Calculated properties

According to HSE06//r2SCAN+rVV10, the removal of one surface atom as Ge(g) on initially bare Ge(100), with buckled dimers (p(2×2)), after adsorbing 0.8 O per nm² (1.28 nm² cell) (remark: not checked against measurements; a rebuilt layer, which a real surface needn't reach; an upper bound) has a removal energy at the easiest site found, with any ligands taken from the surface of 4.01 eV.